Computed values

At the vdW-DF2 level, aluminum incorporated on the tin sublattice (Al_Sn) in SnZrNb2S8 (P3m1, No. 156) (substitution level 1/4) shows a density of states within about 0.4 eV of the Fermi level of 0.442 states/eV per atom.

At the r²SCAN-L level, Pt2Ni3Si2 (C2/m) shows a volume of 13 Å³ per atom.

At the HISS level, the neutral yttrium vacancy (V_Y) in YFeGe2 (R-3m, No. 166) (32-site supercell) (remark: not the ground state) shows a density of states within about 0.4 eV of the Fermi level of 0.243 states/eV per atom, a spin polarisation near the Fermi level of -1.96 % and a largest spin moment on one atom of 2.991 μB.

At the TPSSh level, a neutral F vacancy in BaSiF6 (Fm-3m) (32-atom cell) shows a calculated widest gap near the Fermi level of 5.186 eV, a calculated gap between filled and empty levels of 2.076 eV, a net spin moment of the cell of 1 μB and a largest spin moment on one atom of 0.199 μB.

At the PET-OMAD-S (machine-learned potential) level, AgInBi (F-43m) shows a formation energy of 0.0 eV per atom.

At the r2SCAN level, a neutral Mo vacancy (site 3 of 4) in TaMo7 (P4/mmm) (32-atom cell) shows a mean outward shift of the defect site's first shell of neighbours of -0.019 Å and a largest shift of a host atom of 0.037 Å.

According to PBEsol+DMFT, Mo2V2S3Se5 (Pm) has a largest lasting moment of a d shell in the paramagnet of 0.340 μB and a largest instantaneous moment of a d shell of 1.824 μB.

According to PBEsol, Ba2Mn3As2O2 (I4/mmm, No. 139) (remark: not the ground state) has a volume of 17 Å³ per atom.

At the HSE12 level, neutral boron in an interstitial position (B_i) in BaPtCu (P-6m2, No. 187) (24-site supercell) shows a density of states within about 0.4 eV of the Fermi level of 0.271 states/eV per atom.

According to HSE06, SnC2O4 (tin(II) oxalate) (C2/c, No. 15) has a calculated widest gap near the Fermi level of 3.811 eV and a calculated gap between filled and empty levels of 3.811 eV.

At the HISS level, a (010)-oriented TiCoNi4Al4 surface (Cm, No. 8) (4.1 Å slab) (remark: doubtful: it includes the strain energy of another functional's geometry) shows a surface energy of 2.0 J/m².

According to r2SCAN, cadmium incorporated on the titanium sublattice (Cd_Ti) in C15 TiCr2 (substitution level 1/8) has a density of states within about 0.4 eV of the Fermi level of 0.792 states/eV per atom.